Computed values

Task: estimate the HSE06+SOC result for free carriers (electrons) in zircon-type VLuO<sub>4</sub> (I4<sub>1</sub>/amd).
Answer: Seebeck coefficient at 900 K (doping 1e+18 per cm³) -656 μV/K, Seebeck coefficient at 900 K (doping 1e+19 per cm³) -458 μV/K, Seebeck coefficient at 900 K (doping 1e+20 per cm³) -264 μV/K and Seebeck coefficient at 900 K (doping 1e+21 per cm³) -100 μV/K

Q: What does HSE06+SOC give for hole transport in monoclinic Ba<sub>2</sub>P<sub>7</sub>Cl (P2<sub>1</sub>/m)?
A: The Seebeck coefficient at 900 K (doping 1e+18 per cm³) is 677 μV/K, the Seebeck coefficient at 900 K (doping 1e+19 per cm³) is 479 μV/K, the Seebeck coefficient at 900 K (doping 1e+20 per cm³) is 283 μV/K and the Seebeck coefficient at 900 K (doping 1e+21 per cm³) is 94 μV/K.

Task: estimate the HSE06+SOC result for free carriers (electrons) in orthorhombic ordered MgTe<sub>0.75</sub>S<sub>0.25</sub> (Pmm2).
Answer: Seebeck coefficient at 900 K (doping 1e+18 per cm³) -469 μV/K, Seebeck coefficient at 900 K (doping 1e+19 per cm³) -275 μV/K and Seebeck coefficient at 900 K (doping 1e+20 per cm³) -116 μV/K

Q: What does HSE06+SOC give for hole transport in orthorhombic SnRb<sub>2</sub>O<sub>2</sub> (P2<sub>1</sub>2<sub>1</sub>2<sub>1</sub>)?
A: The Seebeck coefficient at 900 K (doping 1e+18 per cm³) is 698 μV/K, the Seebeck coefficient at 900 K (doping 1e+19 per cm³) is 500 μV/K, the Seebeck coefficient at 900 K (doping 1e+20 per cm³) is 304 μV/K and the Seebeck coefficient at 900 K (doping 1e+21 per cm³) is 122 μV/K.

Q: What does HSE06+SOC give for hole transport in tetragonal Mg<sub>2</sub>Ca<sub>2</sub>As<sub>2</sub>O (I4/mmm)?
A: The Seebeck coefficient at 900 K (doping 1e+18 per cm³) is 719 μV/K, the Seebeck coefficient at 900 K (doping 1e+19 per cm³) is 521 μV/K, the Seebeck coefficient at 900 K (doping 1e+20 per cm³) is 329 μV/K and the Seebeck coefficient at 900 K (doping 1e+21 per cm³) is 172 μV/K.

Q: What does r2SCAN+SOC give for hole transport in tetragonal CuNdOTe (P4/nmm)?
A: The Seebeck coefficient at 900 K (doping 1e+18 per cm³) is 645 μV/K, the Seebeck coefficient at 900 K (doping 1e+19 per cm³) is 449 μV/K, the Seebeck coefficient at 900 K (doping 1e+20 per cm³) is 261 μV/K and the Seebeck coefficient at 900 K (doping 1e+21 per cm³) is 114 μV/K.

Task: estimate the HSE06+SOC result for electrons in Sr4Ti3O10 (I4/mmm).
Answer: Seebeck coefficient at 900 K (doping 1e+18 per cm³) -641 μV/K, Seebeck coefficient at 900 K (doping 1e+19 per cm³) -443 μV/K, Seebeck coefficient at 900 K (doping 1e+20 per cm³) -248 μV/K and Seebeck coefficient at 900 K (doping 1e+21 per cm³) -94 μV/K

Task: estimate the HSE06+SOC result for free carriers (electrons) in mullite-type Al<sub>5</sub>O<sub>9</sub>B.
Answer: Seebeck coefficient at 900 K (doping 1e+18 per cm³) -545 μV/K, Seebeck coefficient at 900 K (doping 1e+19 per cm³) -348 μV/K and Seebeck coefficient at 900 K (doping 1e+20 per cm³) -164 μV/K

Task: estimate the HSE06+SOC result for hole transport in orthorhombic Ga<sub>4</sub>BaO<sub>7</sub> (Pmn2<sub>1</sub>).
Answer: Seebeck coefficient at 900 K (doping 1e+18 per cm³) 800 μV/K, Seebeck coefficient at 900 K (doping 1e+19 per cm³) 601 μV/K, Seebeck coefficient at 900 K (doping 1e+20 per cm³) 403 μV/K and Seebeck coefficient at 900 K (doping 1e+21 per cm³) 207 μV/K

Q: What does HSE06+SOC give for free carriers (electrons) in tetragonal ordered Ga<sub>0.75</sub>Al<sub>0.25</sub>P (I-42m)?
A: The Seebeck coefficient at 900 K (doping 1e+18 per cm³) is -663 μV/K, the Seebeck coefficient at 900 K (doping 1e+19 per cm³) is -465 μV/K, the Seebeck coefficient at 900 K (doping 1e+20 per cm³) is -272 μV/K and the Seebeck coefficient at 900 K (doping 1e+21 per cm³) is -116 μV/K.

Q: What does HSE06+SOC give for free carriers (electrons) in monoclinic TaRbO<sub>3</sub>?
A: The Seebeck coefficient at 900 K (doping 1e+18 per cm³) is -716 μV/K, the Seebeck coefficient at 900 K (doping 1e+19 per cm³) is -518 μV/K, the Seebeck coefficient at 900 K (doping 1e+20 per cm³) is -318 μV/K and the Seebeck coefficient at 900 K (doping 1e+21 per cm³) is -109 μV/K.

Q: What does r2SCAN+SOC give for hole transport in tetragonal MoBaO<sub>4</sub>?
A: The Seebeck coefficient at 900 K (doping 1e+18 per cm³) is 871 μV/K, the Seebeck coefficient at 900 K (doping 1e+19 per cm³) is 672 μV/K, the Seebeck coefficient at 900 K (doping 1e+20 per cm³) is 474 μV/K and the Seebeck coefficient at 900 K (doping 1e+21 per cm³) is 276 μV/K.

Q: What does HSE06+SOC give for hole transport in tetragonal Sr<sub>3</sub>O<sub>5</sub>C (I4/mcm)?
A: The Seebeck coefficient at 900 K (doping 1e+18 per cm³) is 798 μV/K, the Seebeck coefficient at 900 K (doping 1e+19 per cm³) is 600 μV/K, the Seebeck coefficient at 900 K (doping 1e+20 per cm³) is 404 μV/K and the Seebeck coefficient at 900 K (doping 1e+21 per cm³) is 223 μV/K.

Task: estimate the r2SCAN+SOC result for free carriers (electrons) in tetragonal Sr<sub>5</sub>Sb<sub>3</sub>F (I4/mcm) (remark: The undoped crystal's own electrons and holes change the coefficient by 10 μV/K or more up to 10¹⁸ per cm³ at 900 K, and the second set's often at heavier doping and lower temperature too. Those values hang on the gap, and on giving electrons and holes the same relaxation time. r2SCAN usually makes a gap too narrow. HSE06 gives these bands a gap of 0.99 eV).
Answer: Seebeck coefficient at 900 K (doping 1e+18 per cm³) -413 μV/K, Seebeck coefficient at 900 K (doping 1e+19 per cm³) -454 μV/K, Seebeck coefficient at 900 K (doping 1e+20 per cm³) -265 μV/K and Seebeck coefficient at 900 K (doping 1e+21 per cm³) -96 μV/K

Task: estimate the HSE06+SOC result for electrons in AgScSe2 (P-3m1).
Answer: Seebeck coefficient at 900 K (doping 1e+18 per cm³) -718 μV/K, Seebeck coefficient at 900 K (doping 1e+19 per cm³) -521 μV/K, Seebeck coefficient at 900 K (doping 1e+20 per cm³) -326 μV/K and Seebeck coefficient at 900 K (doping 1e+21 per cm³) -151 μV/K

Q: What does r2SCAN+SOC give for free carriers (electrons) in β-GaNaO<sub>2</sub>?
A: The Seebeck coefficient at 900 K (doping 1e+18 per cm³) is -510 μV/K, the Seebeck coefficient at 900 K (doping 1e+19 per cm³) is -314 μV/K and the Seebeck coefficient at 900 K (doping 1e+20 per cm³) is -137 μV/K.